[r2SCAN+rVV10 with HSE06 band edges] GeAsSe (space group C2/m), P on Se's site: no. of unpaired e⁻ (charge 0) = 1, no. of unpaired e⁻ (charge -1) = 0.00
[r2SCAN with HSE06 band edges] β-Si3N4 (space group P63/m, hexagonal), point defect Si_N, position 2c, fractional coordinates 1/3, 2/3, 0.25, growth conditions minimizing the defect's E_f (remark: further charges may be stable): defect formation energy E^f for a mid-gap Fermi level = 5.09 eV
[r²SCAN] ordered Hf0.5Zr0.5O2 (space group Pc, monoclinic), Va_Hf-Va_O pair, ordered alloy (remark: the host may rearrange around v_Hf–v_O(0)): charge-state transition level (2-/0) referenced to the VBM = 0.63 eV
[r2SCAN with HSE06 band edges] α-CaAlF5 (space group C2/c, monoclinic), point defect H_i, under the most favorable growth conditions for the defect: defect formation energy E^f for a mid-gap Fermi level = 1.55 eV
[HSE06] half-Heusler TiIrSb (space group F-43m, cubic), (1 1 1) slab, outermost layer Sb, subsurface Ir, from the bulk band edges: valence band maximum below the vacuum level = 5.0 eV
[HSE06] hexagonal La2O3, Al_La-Va_La pair (remark: Al_La–v_La can rearrange into a lower defect): total magnetic moment in charge state -3 = 0 μ_B
[HSE06] rhombohedral Co3B7O13Cl boracite, (11-20) slab, outermost layer a half-occupied layer of O, subsurface B (out of B2O2), O, a half-occupied layer of Co2O2, a half-occupied layer of B, a half-occupied layer of Co2O2, O, BO2 (out of B2O2), a half-occupied layer of O and 4 O, from the bulk band edges: valence band maximum below the vacuum level = 7.4 eV
[r²SCAN] WMnIr6 (space group P4/mmm, tetragonal), (2 0 1) slab, outermost layer WMnIr6, subsurface WMnIr6: local magnetic moment of the topmost Mn atoms = 4.02 μ_B
[r²SCAN] Co2AlSi2 (space group P-3m1, trigonal), (10-10) slab, outermost layer a half-occupied layer of Al, subsurface CoSi: work function φ = 4.2 eV
[HSE06] BaNb4O11 (space group P6322, hexagonal), (10-12) slab, outermost layer O, subsurface O and 2 Nb, from the bulk band edges: valence band maximum below the vacuum level = 7.4 eV
[r2SCAN+rVV10 with HSE06 band edges] C15H15NSe2 (space group P-1, triclinic), point defect P_N: charge-state transition level (0/1+) referenced to the VBM = 0.12 eV, charge-state transition level (0/1+) under the CBM = 3.68 eV, charge-state transition level (1-/0) referenced to the VBM = 3.40 eV, charge-state transition level (1-/0) under the CBM = 0.40 eV
[r2SCAN with HSE06 band edges] Tm4O4(BO3)Cl (space group P21/c, monoclinic), point defect Zr_Tm, Wyck. 4e, frac. coords 0.07 0.62 0.41, defect's lowest-energy growth limit: formation energy in the +1 charge state with the Fermi level at the valence band maximum = -3.56 eV, formation energy in the 0 charge state with the Fermi level at the valence band maximum = 1.68 eV, formation energy in the -1 charge state with the Fermi level at the valence band maximum = 7.37 eV, formation energy in the -2 charge state with the Fermi level at the valence band maximum = 13.38 eV, formation energy in the -3 charge state with the Fermi level at the valence band maximum = 19.57 eV